crystal & system & theory & remark & quadrupole interaction constant C_Q of the ⁷¹Ga nucleus [MHz] \\
\hline
InGaZnO$_{4}$ (amorphous) & Ga atom (bonded to 5 O; 3.95 Å from the defect) at interstitial H (charge -1; as H on metal; nearest metals Zn at 1.6 Å, Ga at 1.7 Å, Zn at 3.0 Å, Zn at 3.2 Å and Ga at 3.3 Å) & HSE06 on r2SCAN geometries & such values missed their lab check; a learned potential made the glass; usually not the lowest form at this charge & 14.8 \\